Simulation summary

With DFT-r2SCAN, we obtain for a vacancy of Cd next to interstitial H in zinc-blende CdTe (space group F-43m) (charge +1, atom: Te with 1 H at 1.67 Å and 3 Cd at 2.90 to 2.92 Å, 1.7 Å from the defect) a ground-state Bader charge of Te of -0.12 e and a change in Te Bader charge relative to the perfect crystal of 0.48 e.